First-principles data

With r²SCAN, we obtain for ZnSnAsP (space group R3m) (calculated at 300 K) a phonon frequency at 50% of cumulative κ_lat (grain size 100 nm) of 65 cm-1 and a phonon frequency at 90% of cumulative κ_lat (grain size 100 nm) of 105 cm-1.

Calculations on SmNbO4 (space group C2/c) (calculated at 600 K) with r²SCAN yield a phonon frequency at 50% of cumulative κ_lat (grain size 100 nm) of 84 cm-1 and a phonon frequency at 90% of cumulative κ_lat (grain size 100 nm) of 414 cm-1.